{"formula": "Al6Re", "sg": "No. 63", "case": "N_{i}-V_{Al}, vacancy on the 8f Al site, in another hole beside the vacant site", "xc": "r2SCAN + defect scattering theory", "remark": "not checked against measurements; only the initial slope, as a whole at.% may add far less", "Δρ_0,avg/c in the dilute limit [μΩ cm per at.%]": 100, "a-axis residual resistivity per atomic percent in the dilute limit [μΩ cm per at.%]": 148, "residual resistivity increase per at.% of defects along [010], dilute limit [μΩ cm per at.%]": 78.1, "Δρ_0,c per at.% in the dilute limit [μΩ cm per at.%]": 74.8}